At the r2SCAN level, Ge substituting for Ga in GaAl4As2Sb3 (I-4m2) (1 in 5) shows an energy of substitution of 1.58 eV.
According to r2SCAN+rVV10, Ni_B in orthorhombic Ca2BN2F (Pnma, No. 62) (1 in 8) has an energy of substitution of 5.08 eV.
According to r2SCAN, In_Sn in rhombohedral AuCu5Sn6 (R-3, No. 148) (1 in 12) has an energy of substitution of -0.19 eV.
At the rMS-RPBEl level, P_C (next to 6 Zr) in trigonal Hf3Zr3C2N4 (P3m1, No. 156) (1 in 6) (remark: doubtful: it includes the strain energy of another functional's geometry) shows an energy of substitution of 1.17 eV.
According to r2SCAN+rVV10, Zn_Cu in tetragonal Rb2Cu2TiS4 (P42/mcm, No. 132) (1 in 8) has an energy of substitution of 0.77 eV.
At the PBEsol level, Cl_Br in tetragonal KHBr2 (I4/mcm, No. 140) (1 in 16) shows an energy of substitution of -0.35 eV.
According to HSE06, Zn substituting for In in Rb2NaInI4 (P2/m) (1 in 4) has an energy of substitution of 1.37 eV.
According to r2SCAN-L, W_Hf in tetragonal HfZr2Ru3 (P4/mmm, No. 123) (1 in 4) (remark: doubtful: it includes the strain energy of another functional's geometry) has an energy of substitution of 2.63 eV.
At the HSE06 level, O_N (site 2 of 6) in trigonal TaW4MoN6 (P3m1, No. 156) (1 in 24) (remark: doubtful: the cell isn't fully relaxed) shows an energy of substitution of -1.76 eV.
At the r2SCAN level, I_Se in rhombohedral Y8SiSe3S4 (R-3m, No. 166) (1 in 6) shows an energy of substitution of 2.51 eV.
According to PBEsol, Ni_Co in tetragonal Cr2Rh9Co (P4/mmm, No. 123) (1 in 4) has an energy of substitution of -0.20 eV.
At the PBEsol level, Al substituting for Sn in A15 Mo3Sn (Pm-3n) (1 in 8) shows an energy of substitution of -1.07 eV.